Calculated properties

compound & symmetry & case & functional & remark & result \\
\hline
magnesium metasilicate perovskite & - & In atom occupying a Mg lattice site, substitution level 1/8 & DFT (LDA) & - & net spin moment of the cell 0.905 μB; largest spin moment on one atom 0.407 μB \\
MgCd$_3$Te$_4$ & No. 6 & neutral Cd monovacancy (site 3 of 3), 32 atoms per supercell & DFT-r2SCAN & doubtful: the moment doesn't fit the electron count, so bands are partly filled on this k-mesh & net spin moment of the cell 1.25 μB; largest spin moment on one atom 0.186 μB \\
YSc$_2$InN$_4$ & No. 10 & neutral N monovacancy (next to 2 In, 3 Sc and 1 Y), 32 atoms per supercell & DFT-r2SCAN & doubtful & net spin moment of the cell 0.375 μB; largest spin moment on one atom 0.040 μB \\
MgZn$_6$Se$_5$Te$_2$ & No. 160 & Sb atom occupying a Zn lattice site (site 2 of 6), substitution level 1/18 & r2SCAN+rVV10 & - & net spin moment of the cell 1 μB; largest spin moment on one atom 0.353 μB \\
Hf$_3$SnSSe$_7$ & No. 156 & neutral Se monovacancy (site 5 of 7), 36 atoms per supercell & EV93 & doubtful: the moment doesn't fit the electron count, so bands are partly filled on this k-mesh & net spin moment of the cell 1.731 μB; largest spin moment on one atom 0.319 μB \\
Ba$_3$MgTaNbO$_9$ & No. 156 & neutral Ba monovacancy (site 2 of 3), 30 atoms per supercell & DFT-PBEsol & - & net spin moment of the cell 1.95 μB; largest spin moment on one atom 0.234 μB \\
CaHe2ZrF6 & Fm-3m & neutral Zr vacancy, 40-atom cell & r2SCAN+D3(BJ)-ATM & - & net spin moment of the cell 4 μB \\
gamma-nickel orthosilicate & - & P atom occupying a Ni lattice site, substitution level 1/8 & TASK & - & net spin moment of the cell 13 μB; largest spin moment on one atom 1.715 μB \\
antiferrodistortive strontium titanate & - & Bi atom occupying a Ti lattice site, substitution level 1/8 & rev-vdW-DF2 & doubtful & net spin moment of the cell 0.112 μB; largest spin moment on one atom 0.022 μB \\
NaLiTa2S4 & P-3m1 & neutral Li vacancy, 72-atom cell & DFT (LDA) & doubtful & net spin moment of the cell 0.058 μB; largest spin moment on one atom 0.003 μB \\
SrV$_3$O$_7$ & No. 59 & Fe atom occupying a vanadium lattice site (10-fold site), Fe doping level: 8.33% & DFT-r2SCAN & - & net spin moment of the cell 15 μB; largest spin moment on one atom 3.569 μB \\
Ag4TeO4S & P213 & C substituting for S, 1 in 4 & DFT-r2SCAN & doubtful: the moment doesn't fit the electron count, so bands are partly filled on this k-mesh & net spin moment of the cell 1.821 μB; largest spin moment on one atom 0.185 μB \\
lanthanum ferrite (LaFeO$_3$) & No. 62 & S atom occupying an O lattice site (5-fold site), substitution level 1/24 & DFT-r2SCAN & doubtful & net spin moment of the cell 26.64 μB \\
Ga$_6$AlN$_7$ & No. 119 & C atom occupying a N lattice site (site 2 of 4), C doping level: 14.3% & r2SCAN+rVV10 & doubtful & net spin moment of the cell 0.429 μB; largest spin moment on one atom 0.284 μB \\
Hf$_4$ZrS$_4$Se$_6$ & - & Sb atom occupying a Se lattice site (site 4 of 6) in a sheet, Sb doping level: 16.7% & DFT-PBEsol & doubtful & net spin moment of the cell 0.285 μB; largest spin moment on one atom 0.111 μB \\
K$_2$NaRhH$_6$ & No. 164 & neutral K monovacancy, 30 atoms per supercell & DFT-PBEsol & - & net spin moment of the cell 1 μB; largest spin moment on one atom 0.106 μB \\
monoclinic LaTaO4 & P21/c & Sn substituting for Ta, 1 in 4 & rMS-RPBEl & - & net spin moment of the cell 1 μB; largest spin moment on one atom 0.161 μB \\
Ga2Al3N5 & R3m & Zn substituting for Al (site 1 of 3), 1 in 21 & DFT-HSE06 & doubtful & net spin moment of the cell 0.000 μB; largest spin moment on one atom 0.041 μB \\
β-HgS & F-43m & Pt substituting for Hg, 1 in 16 & DFT-r2SCAN & - & net spin moment of the cell 2.074 μB; largest spin moment on one atom 0.808 μB \\
1T-platinum disulfide & - & Fe atom occupying a Pt lattice site, substitution level 1/9 & r2SCAN+rVV10 & doubtful: the moment doesn't fit the electron count, so bands are partly filled on this k-mesh & net spin moment of the cell 1.482 μB; largest spin moment on one atom 1.398 μB \\
GaAl$_3$As$_2$P$_2$ & No. 6 & neutral As monovacancy (next to 4 Al), 32 atoms per supercell & DFT-r2SCAN & - & net spin moment of the cell 0.999 μB; largest spin moment on one atom 0.058 μB \\
Li$_3$LaAt$_6$ & No. 5 & neutral Li monovacancy (site 2 of 3), 30 atoms per supercell & r2SCAN+D4 & - & net spin moment of the cell 0.996 μB; largest spin moment on one atom 0.137 μB \\
RbNa$_2$TaSe$_4$ & No. 121 & P atom occupying a Se lattice site, substitution level 1/16 & DFT-PBEsol & - & net spin moment of the cell 1 μB; largest spin moment on one atom 0.313 μB \\
CdZn$_5$S$_6$ & No. 8 & neutral Zn monovacancy (site 4 of 5), 24 atoms per supercell & vdW-DF-C09 & doubtful: the moment doesn't fit the electron count, so bands are partly filled on this k-mesh & net spin moment of the cell 1.492 μB; largest spin moment on one atom 0.347 μB \\